DFT results

With r²SCAN+rVV10, we obtain for Na2Ag2CdBr6 (C2/m) a formation energy of -1.08 eV/atom. With r²SCAN, we obtain for La5AlSi2 (I4/mcm) an elastic constant (C11) of 89.0 GPa, an elastic constant (C12) of 35.1 GPa, an elastic constant (C13) of 30.6 GPa, an elastic constant (C33) of 51.2 GPa, an elastic constant (C44) of 27.4 GPa and an elastic constant (C66) of 25.1 GPa. Calculations on MgRhZn (Imma, no. 74) with r²SCAN yield a bulk modulus of 121 GPa. With r²SCAN+U, we obtain for LaAg2CuF8 (P-1, no. 2) a plasma frequency of 0.73 eV, a rms Fermi velocity of 0.83 ×10⁵ m/s, a resistivity times mean free path of 80.7 ×10⁻¹⁶ Ω m², a lowest plasma frequency of 0.41 eV, a highest plasma frequency of 1.03 eV and a resistivity times mean free path along best axis of 42.5 ×10⁻¹⁶ Ω m². Calculations on CsTcHCl6 (Cm, no. 8) with r²SCAN+rVV10 shifted to the HSE06 gap yield a refractive index at 589 nm (at 38° from c) of 1.83, a refractive index at 589 nm (along b) of 1.93 and a refractive index at 589 nm (at 48° from a) of 2.00. With r²SCAN, we obtain for Ge2B2O5 (P1, no. 1) a shear modulus of 31.6 GPa, a Young's modulus of 78.1 GPa, a Poisson ratio of 0.24, a density of 3.73 g/cm³, a hydrostatic bulk modulus of 47.1 GPa and a universal anisotropy index of 2.4. With HSE, we obtain for C35H24Cu2N2O14 (P-1, no. 2) a sizes of the largest moments within atomic spheres (Cu) of 0.76 μB. Calculations on RbAgB2Br8 (R-3) with r²SCAN+rVV10 yield an electron mass (in the ab plane) of 0.45 m_e and an electron mass (along c) of 0.84 m_e. Calculations on NbAu3 (P4/mmm, no. 123) with r²SCAN yield a computed band gap with spin-orbit coupling of 0.00 eV. With r²SCAN+rVV10, we obtain for C3H5CdNO2S (P212121, no. 19) an elastic constant (C11) of 69.1 GPa, an elastic constant (C12) of 29.9 GPa, an elastic constant (C13) of 18.5 GPa, an elastic constant (C22) of 74.4 GPa, an elastic constant (C23) of 21.3 GPa and an elastic constant (C33) of 51.6 GPa. With r²SCAN, we obtain for CaAg11Zn (C2/m) a permittivity at 633 nm (ε1) of -18 and a permittivity at 633 nm (ε2) of 5.8. With r²SCAN, we obtain for La12Ni6Ag (Im-3) a colour CIELAB (L*) of 81, a colour CIELAB (a*) of 0.00, a colour CIELAB (b*) of 5 and a colour CIELAB (C*) of 5. With r²SCAN, we obtain for CaRuO4F (C2/m, no. 12) a distance to the next valence band of its spin of 1.88 eV. With r²SCAN, we obtain for LaYSi2 (Amm2, no. 38) a shear modulus of 51.8 GPa, a Young's modulus of 128 GPa, a Poisson ratio of 0.23, a density of 4.93 g/cm³, a hydrostatic bulk modulus of 79.2 GPa and a universal anisotropy index of 0.41. With r²SCAN+rVV10, we obtain for Tl2SrPuCl8 (P2/m, no. 10) a net magnetic moment of 0.00 μB/atom. With r²SCAN, we obtain for Mg3Au4Ga4 (Immm, no. 71) a states at Fermi level with spin-orbit coupling of 0.30 per eV per atom.